First-principles data

triclinic Zr14CoNi2Cu17 in P1 / r2SCAN meta-GGA / rms group velocity of electrons at the Fermi energy 1.18 10⁵ m/s